Ti<sub>6</sub>Pb<sub>2</sub>O (10-10) surface [P-3m1], 20.6 Å thin film by DFT-LDA (remark: doubtful: it includes the strain energy of another functional's geometry) => surface energy 1.62 J/m2
BeCuGaSe<sub>3</sub> (010) surface [Cm], 5.7 Å thin film by r2SCAN meta-GGA => surface energy 0.46 J/m2
indium(III) arsenide (001) surface [P4<sub>2</sub>/mnm], 6.5 Å thin film by DFT (PBEsol) => surface energy 0.54 J/m2; vs measured: InAs (F-43m): surface energy 0.43 J/m² (single crystal, (110) face, indentation)
Ta6Zn7 [R-3m], (10-11) surface, 4.3 Å film by MACE-MPA-0 (machine-learned potential) => surface energy 1.99 J/m2
Ti<sub>5</sub>Co<sub>4</sub>Al (110) surface [P4/mmm], 6.1 Å thin film by r2SCAN meta-GGA (remark: doubtful) => surface energy 2.18 J/m2
Pd<sub>2</sub>NiAu<sub>3</sub>Sn<sub>6</sub> (110) surface [C2/m], 4.0 Å thin film by DFT (PBEsol) => surface energy 0.88 J/m2
Mg<sub>4</sub>Pd<sub>3</sub>Au (11-20) surface [R-3m], 11.2 Å thin film by HSE06 hybrid DFT (remark: doubtful: it includes the strain energy of another functional's geometry) => surface energy 1.05 J/m2
Pd<sub>2</sub>Ag<sub>7</sub> (10-10) surface [P-31m], 12.8 Å thin film by r2SCAN meta-GGA => surface energy 1.26 J/m2
MnFe<sub>4</sub> (0001) surface [R-3m], 8.0 Å thin film by r2SCAN meta-GGA => surface energy 2.84 J/m2
Pt<sub>3</sub>Pd<sub>2</sub>Ga (010) surface [C2/m], 12.5 Å thin film by PET-MAD-S 1.6 (machine-learned potential) => surface energy 1.84 J/m2
LaRhNiP<sub>2</sub> (100) surface [P4/nmm], 12.2 Å thin film by TM (remark: doubtful: it includes the strain energy of another functional's geometry) => surface energy 1.46 J/m2
ordered ZrSb<sub>0.5</sub>P<sub>0.5</sub> (11-20) surface [P6<sub>3</sub>/mmc], 9.5 Å thin film by vdW-DF-cx (remark: doubtful: it includes the strain energy of another functional's geometry) => surface energy 1.89 J/m2
TaPt<sub>2</sub> (001) surface [Cmcm], 9.5 Å thin film by PET-MAD-S 1.6 (machine-learned potential) => surface energy 1.88 J/m2
Pt<sub>4</sub>Au<sub>5</sub> (110) surface [I4/mmm], 12.1 Å thin film by r2SCAN meta-GGA => surface energy 1.74 J/m2
Ga<sub>2</sub>BP<sub>3</sub> (11-20) surface [P3m1], 7.3 Å thin film by HSE06 hybrid DFT => surface energy 0.65 J/m2
BaMnP2Se8 [P-3], (10-10) surface, 10.5 Å film by r²SCAN+rVV10 (remark: doubtful: it includes the strain energy of another functional's geometry) => surface energy 0.26 J/m2
Pb4SnSTe4 [Cm], (010) surface, 9.1 Å film by PET-OMAD-S (machine-learned potential) => surface energy 0.29 J/m2
LaZn5Ga2 [Immm], (100) surface, 10.1 Å film by DFT (PBEsol) => surface energy 1.15 J/m2
Y<sub>2</sub>CrMnO<sub>6</sub> (010) surface [P2<sub>1</sub>/c], 5.6 Å thin film by DFT (PBEsol) (remark: not the ground state) => surface energy 1.28 J/m2
CrB-type scandium monosilicide (100) surface [Cmcm], 7.9 Å thin film by r²SCAN+D3(BJ)-ATM => surface energy 2.17 J/m2
FrNa<sub>2</sub>AsS<sub>4</sub> (100) surface [I-42m], 14.4 Å thin film by DFT (PBEsol) => surface energy 0.25 J/m2
RhNiCu<sub>4</sub> (110) surface [P4/mmm], 3.6 Å thin film by r2SCAN meta-GGA (remark: doubtful) => surface energy 1.93 J/m2
Co<sub>4</sub>NiCu<sub>2</sub> (11-20) surface [R-3m], 6.2 Å thin film by DFT (PBEsol) => surface energy 2.61 J/m2
NiAgF<sub>2</sub> (11-20) surface [R-3m], 4.4 Å thin film by r2SCAN meta-GGA => surface energy 0.81 J/m2